Simulation summary

Within r²SCAN+rVV10, the band of the C-C stretch of CH bonded to two C and Hf (the lower in wavenumber of 2 such; one mode per cell) at the reacting site after the step O-H* + Hf(MeCp)2Me(OMe) → O-Hf(MeCp)Me(OMe)* + MeCpH on α-cristobalite SiO2(101) with a single-silanol density of 4.9 nm⁻² (1.6 nm² per periodic cell) (remark: not checked against measurements; the product may have lower forms) is found to have an infrared intensity (per cell, field normal to the surface) of 0.0 km/mol.